First-principles data

## molybdenum tungsten nitride MoWN2 [P3m1, trigonal], superlattice with a 2 + 2 repeat
PET-OMat-S (machine-learned potential) results
compression modulus: 368 GPa

## Ti2MoWCN [Pmm2, orthorhombic], superlattice with a 2 + 2 repeat
PET-OMAD-S (machine-learned potential) results
compression modulus: 209 GPa

## Co-Pd-Ni compound CoPdNi [P3m1, trigonal]
EAM (force field) results
compression modulus: 160 GPa

## molybdenum tungsten oxide MoWO6 [R-3m, rhombohedral], superlattice with a 2 + 2 repeat
PET-OMAD-S (machine-learned potential) results
compression modulus: 224 GPa

## zinc-blende AlAs [F-43m]
SevenNet-0 (machine-learned potential) results
compression modulus: 69 GPa
observed: bulk modulus = 77 GPa (zincblende)

## PbSnSSe [R3m, rhombohedral]
PET-OMat-S (machine-learned potential) results
compression modulus: 38 GPa

## HfZrSn2O8 [P21], 2 + 2 superlattice
SevenNet-0 (machine-learned potential) results
compression modulus: 179 GPa

## Nb2CO [R-3m, rhombohedral]
MACE-MPA-0 (machine-learned potential) results
compression modulus: 195 GPa

## Mg-In-Nb compound MgInNb6 [P-4m2, tetragonal], superlattice with a 2 + 2 repeat
PET-MAD-S 1.6 (machine-learned potential) results
compression modulus: 132 GPa

## Fe-Co-Ni-Pd compound Fe2Co2NiPd [P3m1, trigonal], superlattice with a 1 + 1 repeat
PET-OMat-S (machine-learned potential) results
compression modulus: 113 GPa

## tantalum niobium carbide TaNbC [P3m1, trigonal]
PET-OMat-S (machine-learned potential) results
compression modulus: 220 GPa

## Ge4S2TeSe [Pm, monoclinic], superlattice with a 1 + 1 repeat
DFT (LDA) results
compression modulus: 39 GPa